First-principles data

Within r²SCAN+rVV10, an unsupported 6-cation-layer ZrO<sub>2</sub> (001) slab cleaved from the monoclinic P21/c phase (uncovered surfaces, 1×2 periodic cell) (remark: not checked against measurements) is found to have an interlayer spacing between cation layers 1 and 2 (numbered from the surface, averaged over both faces) of 2.634 Å, an interlayer spacing between cation layers 2 and 3 (numbered from the surface, averaged over both faces) of 2.638 Å and an interlayer spacing between cation layers 3 and 4 (numbered from the surface, averaged over both faces) of 2.641 Å. Within r²SCAN+rVV10, an isolated slab with 5 metal-atom layers built from bulk ferroelectric Pca21 Hf<sub>0.5</sub>Zr<sub>0.5</sub>O<sub>2</sub> in the (111) orientation (polar axis c, Hf and Zr in alternate planes, in-plane lattice relaxed, with areas as cut, with 1 × (OH⁻ added on the positive face and H⁺ added on the negative face) per 45 Å² cell) (remark: not checked against measurements) is found to have a cation interlayer distance d_1,2, counted from the positive polar face of 2.996 Å, a cation interlayer distance d_2,3, counted from the positive polar face of 2.978 Å, a cation interlayer distance d_3,4, counted from the positive polar face of 2.991 Å and a cation interlayer distance d_4,5, counted from the positive polar face of 2.977 Å. the 8-cation-layer unsupported (110) slab of polar Pmn2_1 HfO<sub>2</sub> (indices based on a 3.4 × 5.1 × 3.8 Å unit cell, bare surfaces) was studied in r²SCAN+rVV10 (remark: not checked against measurements), where its interlayer spacing between cation layers 1 and 2 (numbered from the surface, averaged over both faces) equals 2.804 Å, its interlayer spacing between cation layers 2 and 3 (numbered from the surface, averaged over both faces) equals 2.840 Å, its interlayer spacing between cation layers 3 and 4 (numbered from the surface, averaged over both faces) equals 2.836 Å and its interlayer spacing between cation layers 4 and 5 (numbered from the surface, averaged over both faces) equals 2.837 Å.